{"formula": "NaCl-type ZrS", "xc": "DFT (PBEsol)", "density of states within about 0.2 eV of the Fermi level [states/eV per atom]": 0.648, "mean Fermi velocity [10⁵ m/s]": 7.813}